DFT results

| Compound | Symmetry | System | Functional | Total magnetic moment per atom [μB/atom] | measured |
|---|---|---|---|---|---|
| Sb2Se3V3 | P-62m | - | AM05 | 0.4 | - |
| ScMnNi4In2 | R-3m | -0.75% biaxial strain in the (0001) plane | DFT-PBE | 0.5 | - |
| Mn2SeTe | C222 | -2% uniaxial strain along [001] | DFT-PBEsol | 0.0 | - |
| Cu2MnSiTe4 | I-42m | at 4 GPa | DFT-PBEsol | 0.6 | - |
| L12 Co3Pt | - | at 5 GPa | DFT-PBEsol | 1.4 | - |
| RuCo5Ni | Cm | +1.2% uniaxial strain along [010] | DFT-PBE | 1.2 | - |
| PtNi | P4/nmm | on the lattice of RuNi | DFT-PBE | 0.4 | unstrained PtNi (disordered, Fm-3m): saturation moment per atom 0.25 μB (disordered, vibrating sample magnetometer) |
| RbFeCl3 | P63/mmc | -1% biaxial strain in the (0001) plane | DFT-r2SCAN | 0.8 | - |